First-principles data

- Ga5N4Sb (R3m): MS-B86bl density of states within about 0.2 eV of the Fermi level 0.133 states/eV per atom